{"formula": "Sc2InN3", "sg": "P-3m1", "case": "(10-10) surface, 11.1 Å film", "xc": "HSE", "ionization potential (IP) [eV]": 4.01}
{"formula": "CuAlTi2O6", "sg": "R3, No. 146", "case": "neutral aluminum vacancy (VAl), 40 atoms per supercell", "xc": "r²SCAN", "total spin magnetic moment of the cell [μ_B]": 3, "largest atomic spin magnetic moment [μ_B]": 0.594}
{"formula": "B4N2PAs", "sg": "P3m1", "case": "(11-20) surface, 4.4 Å film", "xc": "GGA-PBE", "surface energy per unit area [J/m^2]": -0.02}
{"formula": "AuCuSn2", "sg": "P-6m2, No. 187", "xc": "r²SCAN", "atomic volume [Å³ per atom]": 20.7}
{"formula": "TaTe2", "sg": "P6_3/mmc, No. 194", "case": "phosphorus substitutional on tellurium (PTe), 1 of 16 replaced", "xc": "SevenNet-0 (machine-learned potential)", "remark": "doubtful: it includes the strain energy of another functional's geometry", "substitution energy E_sub [eV]": -0.11}
{"formula": "ordered Na0.5Li0.5Se0.75S0.25", "sg": "P3m1, No. 156", "xc": "PBE+D3(BJ)", "direction-averaged hole mass mh (harmonic mean) [m₀]": 1.312}
{"formula": "galena (PbS)", "case": "(110) slab, thickness t = 4.2 Å", "lab value": "PbS (Fm-3m): ionisation energy 5 eV (photoemission threshold)", "xc": "GGA-PBEsol", "ionization potential (IP) [eV]": 4.84}
{"formula": "Mo6TlSe8", "sg": "R-3, No. 148", "case": "bromine substitutional on selenium (BrSe) (3-fold site), 1 of 16 replaced", "xc": "DFT-LDA", "N(E) within ~0.4 eV of EF [states/eV per atom]": 0.480}
{"formula": "CaCoNiAs2", "sg": "I-4m2, No. 119", "xc": "WC", "calculated E_gap [eV]": 0.00}
{"formula": "MgBi", "case": "slab model of the (11-20) surface, ~9 Å thick, outermost Mg replaced by Pb", "xc": "GGA-PBE", "remark": "doubtful", "WF [eV]": 3.61}
{"formula": "CrAs", "case": "slab model of the (010) surface, thickness t ≈ 7 Å", "xc": "r²SCAN", "N(E) within ~0.2 eV of EF [states/eV per atom]": 0.375, "spin polarisation near the Fermi level [%]": 91.25, "largest atomic spin magnetic moment [μ_B]": 3.378}
{"formula": "InGaAlN3", "sg": "P3m1, No. 156", "case": "lead substitutional on aluminum (PbAl) (site 1 of 2), 1 of 6 replaced", "xc": "GGA-PBEsol", "a [Å]": 3.307, "cell parameter along the c axis [Å]": 16.20, "doped-site bond distance d_avg, averaged over the 4 nearest neighbours [Å]": 2.302, "ΔV_atom/V_atom [%]": 3.426}
{"formula": "Sc8AlInN10", "sg": "P-1", "xc": "GGA-PBE", "density [g cm⁻³]": 4.669, "⟨dNN⟩ [Å]": 2.202, "a [Å]": 5.499, "cell length b [Å]": 6.379, "cell parameter along the c axis [Å]": 7.134, "mean separation ⟨d⟩ between indium and its 6 closest neighbors [Å]": 2.314}
{"formula": "IrSi2", "sg": "Fm-3m", "case": "(111) surface, 9.8 Å film", "xc": "DFT-LDA", "N(E) within ~0.2 eV of EF [states/eV per atom]": 0.607}
{"formula": "SnSi5C6", "sg": "P3m1", "case": "Ga substituting for Sn, 1 in 4", "xc": "GGA-PBEsol", "a [Å]": 3.138, "cell parameter along the c axis [Å]": 15.56, "doped-site bond distance d_avg, averaged over the 4 nearest neighbours [Å]": 1.983, "ΔV_atom/V_atom [%]": -1.481}
{"formula": "RhCo", "sg": "P-6m2, No. 187", "case": "nickel substitutional on cobalt (NiCo), 1 of 18 replaced", "xc": "GGA-PBEsol", "a [Å]": 2.620, "cell parameter along the c axis [Å]": 4.137, "doped-site bond distance d_avg, averaged over the 12 nearest neighbours [Å]": 2.594, "ΔV_atom/V_atom [%]": 0.124}
{"formula": "Mo2Ta2CN3", "sg": "P3m1, No. 156", "case": "neutral tantalum vacancy (VTa) (next to 6 N), 32 atoms per supercell", "xc": "GGA-PBEsol", "N(E) within ~0.4 eV of EF [states/eV per atom]": 0.423}
{"formula": "AlIn2NP2", "sg": "Pm, No. 6", "xc": "TPSS", "calculated E_gap [eV]": 0.00}
{"formula": "ordered CdTe0.5Se0.5", "sg": "P-4m2, No. 115", "xc": "PBE0", "calculated E_gap [eV]": 1.79}
{"formula": "Mg3P2", "sg": "Pn-3m", "case": "(111) surface, 3.5 Å film", "xc": "r²SCAN", "CBM depth below vacuum [eV]": 2.62}
{"formula": "ordered In0.5GaAl0.5O3", "sg": "R3, No. 146", "case": "cadmium substitutional on aluminum (CdAl), 1 of 4 replaced", "xc": "GGA-PBE", "total spin magnetic moment of the cell [μ_B]": 0.999, "largest atomic spin magnetic moment [μ_B]": 0.119}
{"formula": "MgSn2Zn3S3Se3", "sg": "P31m", "xc": "GGA-PBE", "density [g cm⁻³]": 4.197, "⟨dNN⟩ [Å]": 2.506, "a [Å]": 6.859, "cell parameter along the c axis [Å]": 7.681, "mean separation ⟨d⟩ between magnesium and its 4 closest neighbors [Å]": 2.613, "mean separation ⟨d⟩ between tin and its 4 closest neighbors [Å]": 2.873}
{"formula": "VNiSi", "sg": "F-43m", "case": "neutral V interstitial, 24-atom cell", "xc": "GGA-PBE", "N(E) within ~0.4 eV of EF [states/eV per atom]": 1.063, "spin polarisation near the Fermi level [%]": 40.48, "total spin magnetic moment of the cell [μ_B]": 5.721, "largest atomic spin magnetic moment [μ_B]": 1.033}
{"formula": "alpha-quartz GeO2", "case": "(0001) slab, thickness t = 7.7 Å", "lab value": "bulk GeO2 (hexagonal, quartz type, P3121): band gap 6.6 eV", "xc": "HSE", "calculated E_gap [eV]": 4.23}
{"formula": "ScInSi2O7", "sg": "C2, No. 5", "xc": "WC", "formation energy from the elements [eV atom⁻¹]": -2.83}
{"formula": "CoFe", "sg": "Cmmm, No. 65", "case": "(010) slab, thickness t = 15.9 Å", "xc": "GGA-PBEsol", "WF [eV]": 5.03}
{"formula": "hexagonal Pd2Ge", "sg": "P-62m, No. 189", "lab value": "density 10.69 g/cm³ (Fe2P type, X-ray density), a = 6.67 Å (C22)", "xc": "GGA-PBEsol", "density [g cm⁻³]": 10.73, "⟨dNN⟩ [Å]": 2.519, "a [Å]": 6.670, "cell parameter along the c axis [Å]": 3.439, "mean separation ⟨d⟩ between germanium and its 9 closest neighbors [Å]": 2.582}
{"formula": "Ga5AlSb6", "sg": "C222, No. 21", "xc": "GGA-PBEsol", "formation energy from the elements [eV atom⁻¹]": -0.12}
{"formula": "ordered Al0.5Ga0.5N", "sg": "P-4m2, No. 115", "case": "neutral aluminum vacancy (VAl), 32 atoms per supercell", "xc": "r2SCAN0", "remark": "doubtful: the cell, or its vacuum, may be too small for this result", "calculated largest gap near EF [eV]": 2.232, "calculated occupied-unoccupied gap [eV]": 2.232, "total spin magnetic moment of the cell [μ_B]": 1, "largest atomic spin magnetic moment [μ_B]": 0.378}
{"formula": "FeSi-type RuSi", "sg": "P213", "case": "neutral Si-on-Ru antisite, 32-atom cell", "xc": "HSE", "remark": "doubtful: the step to a band edge, which was taken from another method's bands, may not hold here", "calculated occupied-unoccupied gap [eV]": 0.000}
{"formula": "HfVS4", "sg": "C2/m, No. 12", "xc": "PBE+D3(BJ)", "atomic volume [Å³ per atom]": 19.0}
{"formula": "ordered Ga0.5Al0.5Sb", "sg": "P3m1, No. 156", "case": "(11-20) slab, thickness t = 8.7 Å", "xc": "GGA-PBE", "CBM depth below vacuum [eV]": 3.92}